1. HfCp2Me2 adsorbed on amorphous SiO2 with 4.1 Si-CH3 per nm², coverage 0.69 per nm², intact: ωB97M-V//r2SCAN+rVV10 (remark: not checked against measurements; one small patch, and a learned potential made the glass) adsorption energy (negative if bound) -0.69 eV